SrTh13RuS13 (space group R3, #146) was studied in r2SCAN+rVV10, where its ΔE_f equals -1.96 eV per atom. IrPt3Cu2In2 (space group Fmmm) was studied in r2SCAN meta-GGA, where its ΔE_f equals -0.30 eV per atom. MgNb8Ge4C6 (space group P2/m, #10) was studied in r2SCAN meta-GGA, where its ΔE_f equals -0.48 eV per atom. Within r2SCAN meta-GGA, MgHf2ZnAl8 (space group Pmmm, #47) is found to have a ΔE_f of -0.26 eV per atom. Within r2SCAN meta-GGA, copper(I) vanadate (space group I-42m, #121) is found to have a ΔE_f of -1.34 eV per atom. Within r2SCAN meta-GGA, Sc2Hf5NbN8 (space group P4/mmm, #123) is found to have a ΔE_f of -1.91 eV per atom. MgHgGa3As3Se2 (space group Cm) was studied in r2SCAN+rVV10, where its ΔE_f equals -0.57 eV per atom. KIn2VN4 (space group P3121, #152) was studied in r2SCAN meta-GGA, where its ΔE_f equals -0.40 eV per atom.